r2SCAN + defect scattering theory run on RhSi [Pnma] (remark: not checked against measurements; this defect holds the excess only below a site fraction of about 3e-08 at 400 °C; only the initial slope, as a whole at.% may add far less) finished: residual resistivity per at.% of excess Rh (dilute limit, with Si vacancy as the compensating defect) = 588 μΩ cm